DFT results

Task: estimate the HSE06 hybrid DFT result for monoclinic cesium zinc bromide (CsZnBr3) (No. 12).
Answer: calculated VBM–CBM gap 5.06 eV

Task: estimate the r2SCAN meta-GGA result for Cs2SO3 (P-3m1).
Answer: calculated VBM–CBM gap 4.73 eV

Q: What does HSE06 hybrid DFT give for the (100) surface of tetragonal ScPd4Au3 intermetallic (No. 139) (6.1 Å slab)?
A: The calculated VBM–CBM gap is 0.00 eV.

Q: What does TASK give for a (100) film of BaRuZnP (about 8 Å thick (on the ordered crystal's own axes), with Os for the outermost Ru)?
A: The calculated VBM–CBM gap is 0.00 eV.

Task: estimate the vdW-DF-cx result for an isolated sheet of orthorhombic SiSe (No. 36) (2 monolayers).
Answer: calculated VBM–CBM gap 0.98 eV

Task: estimate the HSE06 hybrid DFT result for the (110) surface of tetragonal TaMn4Al3 intermetallic (No. 123) (6.3 Å slab).
Answer: calculated VBM–CBM gap 0.00 eV

Task: estimate the HISS+SOC result for the (010) surface of monoclinic lead tin sulfide (PbSnS2) (No. 12) (4.1 Å slab).
Answer: calculated VBM–CBM gap 2.09 eV
In the lab, bulk PbSnS2 (Pnma) shows an optical gap of 1.05 eV.

Q: What does HSE06 hybrid DFT give for the (001) surface of Hf2Zr2C3 (P-1) (5.6 Å film)?
A: The calculated VBM–CBM gap is 0.00 eV.